Simulation summary

Calculations on (001)-oriented polar orthorhombic Hf0.5Zr0.5O2 (space group Pca2_1) between short-circuited (110)-oriented tungsten electrodes (8 cation monolayers, chemically ordered alloy, epitaxially strained bcc W, ideal abrupt monodomain, nonpolar reference cubic fluorite, P up from the bottom to the top electrode, single interstitial O between cation planes 2 and 3 (from the bottom), one per 79 Å² of cell area, charge-neutral, planes counted from the interface P points away from (the bottom)) with r²SCAN+rVV10 (remark: not checked against measurements; the added atom left the layer that it was put in) yield a band shift due to the defect at cation plane 1, relative to EF of 0.39 eV, a band shift due to the defect at cation plane 2, relative to EF of 0.55 eV, a band shift due to the defect at cation plane 3, relative to EF of 0.59 eV, a band shift due to the defect at cation plane 4, relative to EF of 0.58 eV, a band shift due to the defect at cation plane 5, relative to EF of 0.45 eV and a band shift due to the defect at cation plane 6, relative to EF of 0.32 eV.